{"formula": "NpN", "sg": "Fm-3m", "case": "Hf substituting for Np, 1 in 16", "xc": "HSE03", "total spin moment ms of the cell [μ_B]": 51.09, "maximum atom-resolved spin moment [μ_B]": 2.886}